Simulation summary

HISS gives Si-site Ni in tetragonal Sc3Si2 in P4/mbm (1/12 substitution) a density of electronic states g(E) within roughly 0.4 eV on either side of the Fermi level of 0.522 states/eV per atom.

PBEsol predicts that a (001)-oriented slab of NbNi3 (slab thickness of about 14 Å) has a density of electronic states g(E) within roughly 0.2 eV on either side of the Fermi level of 0.659 states/eV per atom.

TPSS predicts that the (010) surface plane of monoclinic SrTeO4 in P2/c (12.1-Å-thick slab) (remark: doubtful: it includes the strain energy of another functional's geometry) has a surface energy per unit area of 0.34 J m-2.

HSE06 gives a neutral Pt vacancy defect (site 3 of 4) in tetragonal Hf2Pt9Ga in P4/mmm (periodic cell with 24 atoms) a density of electronic states g(E) within roughly 0.4 eV on either side of the Fermi level of 0.327 states/eV per atom.

vdW-DF-cx predicts that the (010) surface plane of monoclinic Ca3Pt4Si2 in C2/m (8.5-Å-thick slab) (remark: doubtful: it includes the strain energy of another functional's geometry) has a surface energy per unit area of 1.32 J m-2.

PBEsol+D3 predicts that the (11-20) surface of Sr2AsI in R-3m (18.2 Å film) has an ionization energy of 3.18 eV.

r2SCAN gives tetragonal CdHg4Se5 in I-4 a cell length a of 9.775 angstrom, a cell parameter along the c axis of 6.182 angstrom, a density ρ of 7.364 g/cm^3, a mean nearest-neighbour (NN) spacing of 2.670 angstrom and an average distance d_avg from Se to the 4 nearest atoms of 2.677 angstrom.

PET-MAD-S 1.6+D3(BJ) (machine-learned potential) gives trigonal FrAgSnF6 in P312 a cell volume per atom of 22.0 Å3/atom.